According to DFT-PBEsol, GaH₂K (space group Cmcm, no. 63) has a K0 of 21 GPa. At the SevenNet-l3i5 (machine-learned potential) level, Bi₄SeY₅ (space group I4/m, no. 87) shows a K0 of 50 GPa. At the DFT-PBEsol level, Cd2HgSe2Te (space group P3m1) shows a K0 of 48 GPa. At the DFT-PBEsol level, Cu2ZrSTe2 (space group C2/m) shows a K0 of 51 GPa. According to N12, HgSe₂Tl₂ (space group Pbam, no. 55) has a K0 of 12 GPa. According to MACE-MPA-0 (machine-learned potential), CoMo₅Ta₆ (space group Immm, no. 71) has a K0 of 267 GPa. At the MACE-MPA-0 (machine-learned potential) level, CoPt₂Rh₅V₄ (space group C2/m, no. 12) shows a K0 of 238 GPa. According to DFT-PBEsol, CaCl₆CsSb (space group P312, no. 149) has a K0 of 13 GPa. At the SevenNet-0+D3(BJ) (machine-learned potential) level, In4Se3S (space group P1) (remark: doubtful: it relaxed to a cell whose proportions differ from the given one's by over 8%) shows a K0 of 31 GPa. According to DFT-PBEsol, CuHf₄Pd (space group P4/mmm, no. 123) has a K0 of 138 GPa. At the DFT-PBEsol level, Mo₃NbV (space group Cmcm, no. 63) shows a K0 of 244 GPa. According to SevenNet-l3i5 (machine-learned potential), C₄MoTi₂W (space group C2/m, no. 12) has a K0 of 282 GPa. According to MACE-MPA-0 (machine-learned potential), TiAlPt10P2 (space group I4/mmm) has a K0 of 219 GPa. According to DFT-PBEsol, PdPtSi (space group P4/nmm) has a K0 of 202 GPa. At the DFT-PBEsol level, Ag₃BiCsRb₂Sb (space group R3m, no. 160) shows a K0 of 19 GPa. According to DFT-PBEsol, FrMnBr3 (space group P63/mmc) (remark: not the ground state) has a K0 of 15 GPa. At the DFT-PBEsol level, Ge₂LaNiRu (space group I4̄m2, no. 119) shows a K0 of 125 GPa. According to MACE-MPA-0 (machine-learned potential), InLa₃Mg₂ (space group P4/mmm, no. 123) has a K0 of 41 GPa. At the DFT-r2SCAN level, Bi₄CoNi₃Zr₄ (space group P4̄3m, no. 215) shows a K0 of 118 GPa. According to DFT-PBEsol, AgCo (space group P3̄m1, no. 164) has a K0 of 156 GPa. At the PET-OMat-S (machine-learned potential) level, Al₃As₄Ga₅P₄ (space group P1̄, no. 2) shows a K0 of 59 GPa. At the PET-OMat-S (machine-learned potential) level, Be₂STe₃Zn₂ (space group Cm, no. 8) shows a K0 of 53 GPa. At the DFT-r2SCAN level, In6As5P (space group P31m) shows a K0 of 59 GPa. According to DFT-PBEsol, Cl₆LiRbTe (space group P312, no. 149) has a K0 of 13 GPa. At the PET-MAD-S 1.6 (machine-learned potential) level, S₅Sc₈SeSn₂ (space group Immm, no. 71) shows a K0 of 79 GPa. According to WC, NiAs-type MgTe (space group P6₃/mmc, no. 194) has a K0 of 50 GPa. At the SevenNet-0+D3(BJ) (machine-learned potential) level, Pd2GeO6 (space group C2/m) shows a K0 of 52 GPa. At the DFT-r2SCAN level, Au₄Cu₂Li₂Zn (space group C2/m, no. 12) shows a K0 of 104 GPa. At the EAM (force field) level, AgCu₄Pt₃ (space group Pmm2, no. 25) shows a K0 of 160 GPa. At the PET-OMat-S (machine-learned potential) level, Mo₄Ta₅ (space group I4/mmm, no. 139) shows a K0 of 218 GPa. At the MACE-MPA-0 (machine-learned potential) level, Ag₃Ba₂O₆Sr (space group C2/m, no. 12) shows a K0 of 73 GPa. At the DFT-PBEsol level, FeMn₃Ni₄ (space group I4/mmm, no. 139) shows a K0 of 147 GPa.